IrTaO5 (space group P21/c)
functional: r2SCAN+rVV10
remark: the magnetic order is undecided
largest atom-resolved magnetic moment: 0.19 μ_B
μ_0M: 0.00 T
magnitude of the spin polarization at the Fermi level: 0.00 %
min(E_non-FM) − E_FM: -4 meV per magnetic atom